Calculated properties

r2SCAN+D3(BJ) gives C12H32N2O9 (space group C2) a formation energy of -0.46 eV per atom.
r2SCAN+rVV10 predicts that Ru8Ga (space group I4/mmm, #139) has a formation energy of 0.03 eV per atom.
AM05 predicts that Ca4Zn2Al (space group R-3m, #166) (remark: doubtful: it includes the strain energy of another functional's geometry) has a formation energy of -0.11 eV per atom.
r2SCAN gives Si3GeC4 (space group Cm) (Cm order with 33% unlike pairs) a formation energy of -0.18 eV per atom.
r2SCAN gives PtCoGeSi (space group Pm, #6) a formation energy of -0.45 eV per atom.
rVV10 predicts that InTe2 (space group Cmcm) has a formation energy of -0.18 eV per atom.
PBEsol predicts that PbSnSTe (space group I-4m2, #119) has a formation energy of -0.35 eV per atom.
LDA gives B2NAs (space group P3m1) (remark: doubtful: it includes the strain energy of another functional's geometry) a formation energy of 0.21 eV per atom.
SevenNet-l3i5 (machine-learned potential) gives Pb2HfZrO6 (space group Fm-3m, #225) a formation energy of -2.46 eV per atom.
LDA gives Sc3BiSeS5 (space group P21/m, #11) (remark: doubtful: it includes the strain energy of another functional's geometry) a formation energy of -1.70 eV per atom.
SevenNet-0 (machine-learned potential) predicts that CdHgO2 (space group I-42d, #122) has a formation energy of -0.62 eV per atom.
LDA predicts that titanium orthosilicate (space group Cmmm, #65) has a formation energy of -3.17 eV per atom.
PBEsol gives CuInSnTe4 (space group I-4, #82) a formation energy of -0.17 eV per atom.
SCAN predicts that In2Ga3As4Sb (space group I-4m2, #119) (remark: doubtful: it includes the strain energy of another functional's geometry) has a formation energy of -0.27 eV per atom.
r2SCAN gives InGa4P4Sb (space group Imm2) a formation energy of -0.38 eV per atom.
RPA@r2SCAN gives HfZn (space group P4/nmm, #129) (remark: doubtful: it includes the strain energy of another functional's geometry) a formation energy of -0.13 eV per atom.